First-principles data

With ωB97M-V//ωB97X-D3(BJ), we obtain for F⁻ formation from gas-phase PtF⁻ by Pt atom loss (remark: not checked against measurements; unsure, as CCSD(T) disagrees; a ground state's spin is unsure) a dissociation energy at 0 K of 2.32 eV.
Calculations on the reaction MoCl5 → MoCl4* + Cl* at a full inhibitor layer of benzotriazole (bound by benzotriazole → C6H5N3*; 2.0 per nm²), less one molecule per cell, on clean Mo(110) surface (supercell area 1.54 nm², p_gas = 10 Pa) with transition-state theory on optB88-vdW//r²SCAN+rVV10 (remark: not checked against measurements; an upper limit; other bonds change too; with estimated vibrations) yield a log10 of the net rate per site in s⁻¹, ignoring competing reactions (250 °C) of 4.1, a log10 of the net rate per site in s⁻¹, ignoring competing reactions (400 °C) of 4.1 and a log10 of the net rate per site in s⁻¹, ignoring competing reactions (550 °C) of 4.0.